{"formula": "γ-InSe (R3m) doped with As on 6.25% of the Se sites (1.1×10²¹ cm⁻³)", "case": "bulk layered crystal, periodic array of neutral dopants, site beside 3 In (in its layer's lower half, along z), at the undoped r2SCAN+rVV10 lattice, site symmetry 3m", "xc": "r2SCAN+rVV10", "remark": "not checked against measurements; another form is close in energy, and other methods may prefer it", "fractional lattice constant change divided by dopant number density [Å³]": -1.97, "calculated energy gap change attributable purely to doping-induced lattice strain [eV]": -0.224}